First-principles data

AgTl5Br2Cl4 (No. 38) by r2SCAN+rVV10 -> average Bader volume per Tl atom 32.4 Å^3, average Bader volume per Ag atom 21.9 Å^3, average Bader volume per Br atom 38.5 Å^3, average Bader volume per Cl atom 30.1 Å^3